Be2NaK3F8 (space group P-3m1, no. 164) by r²SCAN+rVV10 (remark: without LO-TO splitting) => top optical phonon 948 cm⁻¹